Computed values

Task: estimate the PBE result for HfTi3O8 (space group Immm) (+1% uniaxial strain along [010]).
Answer: strain energy 1.201 meV/atom and uniaxial tensile stress (negative in compression) 3.632 GPa

Task: estimate the MACE-MPA-0 (machine-learned potential) result for Cd2AsCl (space group P3m1, no. 156) (+2% uniaxial strain parallel to [0001]) (remark: doubtful: it relaxed to a cell whose proportions differ from the given one's by over 8%).
Answer: strain energy 0.754 meV/atom and uniaxial tensile stress (negative in compression) 0.396 GPa

Task: estimate the PBE result for Ga4AlAsPSb3 (space group Cm, no. 8) (+3% uniaxial strain parallel to [001]).
Answer: strain energy 7.240 meV/atom and uniaxial tensile stress (negative in compression) 2.864 GPa

Q: What does PET-MAD-S 1.6 (machine-learned potential) give for niobium phosphide (space group I41md, no. 109) (+1.5% biaxial strain in (110), no Poisson relaxation)?
A: The strain energy is 8.811 meV/atom and the half-trace of the in-plane stress tensor (compression negative) is 5.832 GPa.

Q: What does MACE-MPA-0 (machine-learned potential) give for L12 Fe3Ni (space group Pm-3m, no. 221) (+0.5% uniaxial strain parallel to [001])?
A: The strain energy is 0.048 meV/atom and the uniaxial tensile stress (negative in compression) is 0.268 GPa.

Task: estimate the PBE result for Al2AsP (space group P3m1, no. 156) ((10-10)-plane biaxial strain: +3%).
Answer: strain energy 18.27 meV/atom and half-trace of the in-plane stress tensor (compression negative) 4.293 GPa

Q: What does MACE-MPA-0 (machine-learned potential) give for CaH12O6Br2 (space group P321, no. 150) (+0.5% uniaxial strain parallel to [0001])?
A: The strain energy is 0.022 meV/atom and the uniaxial tensile stress (negative in compression) is 0.126 GPa.

Task: estimate the MACE-MPA-0 (machine-learned potential) result for Ru6Rh7Co (space group P3m1, no. 156) ((0001)-plane biaxial strain: -2%).
Answer: strain energy 24.55 meV/atom and half-trace of the in-plane stress tensor (compression negative) -14.91 GPa

Task: estimate the PBEsol result for Ga2AlAs3 (space group Imm2) (+4.5% biaxial strain in the (001) plane).
Answer: strain energy 28.91 meV/atom and half-trace of the in-plane stress tensor (compression negative) 4.266 GPa

Q: What does MACE-MPA-0 (machine-learned potential) give for FeB-type hafnium monosilicide (+1% uniaxial strain parallel to [100])?
A: The strain energy is 1.030 meV/atom and the uniaxial tensile stress (negative in compression) is 1.947 GPa.

Q: What does PBEsol give for AuAgSn3 (space group C2, no. 5) (+3% uniaxial strain parallel to [100]) (remark: doubtful)?
A: The strain energy is 2.267 meV/atom.

Q: What does PBEsol give for AgCoO2 (space group R-3m) (+3% shear strain between [0001] and [11-20])?
A: The strain energy is 0.693 meV/atom and the shear component of the stress tensor is 0.693 GPa.